{"formula": "Li2GeMoO6", "sg": "R-3", "case": "at p = 8 GPa", "xc": "DFT (LDA)", "hole mass (harmonic mean over directions) [m_e]": 1.805}
{"formula": "ZrSi2O6", "sg": "C2", "xc": "DFT-PBEsol", "hole mass (harmonic mean over directions) [m_e]": 3.836}
{"formula": "CsGeI2Br", "sg": "Pmmm", "case": "+1% biaxial strain in the (001) plane", "xc": "DFT-PBEsol", "hole mass (harmonic mean over directions) [m_e]": 0.323, "energy relative to the unstrained cell [meV/atom]": 0.959, "mean in-plane stress, positive in tension [GPa]": 0.434}
{"formula": "ordered Sc0.5Al0.5N", "sg": "R-3m", "xc": "DFT-r2SCAN", "hole mass (harmonic mean over directions) [m_e]": 0.479}